Calculated properties

Calculations on KNa5O6(111) (space group Amm2, orthorhombic) with r2SCAN meta-GGA yield an E_surf of 0.59 J m⁻².
Calculations on FeBeF4 (space group Cmcm, orthorhombic) with r²SCAN+rVV10 (remark: the magnetic order is undecided) yield a maximum local magnetic moment of 3.40 μB and a net magnetization of 0.69 T.
With r2SCAN meta-GGA, we obtain for Ag4Li5Sb3 (space group P31m, trigonal) a magnetic moment of 0.00 μB per atom.
With vdW-DF3-opt2, we obtain for Al2Ba3Si3 (space group R32, rhombohedral) a magnetic moment of 0.00 μB per atom.